Q: What does r2SCAN with HSE06's shift give for a-S0.38Ge0.3Si0.23Sb0.09 (remark: a learned potential made the glass)?
A: The n at 1550 nm is 3.296.